Calculated properties

Calculations on an O atom (bonded to 3 In and 1 Ga; 2.75 Å from the defect) at an O vacancy (charge +2; the missing O was bonded to 3 Ga; nearest metals Ga at 1.7 Å, Ga at 2.1 Å, Ga at 2.7 Å, Ga at 2.7 Å and In at 3.3 Å) in amorphous InGaZnO4 (cooled at 3 K/ps) with HSE06 on r2SCAN geometries (remark: such values missed their lab check; a learned potential made the glass; includes a lasting rearrangement of the glass) yield a nuclear quadrupole coupling constant C_Q of ¹⁷O of 3.00 MHz.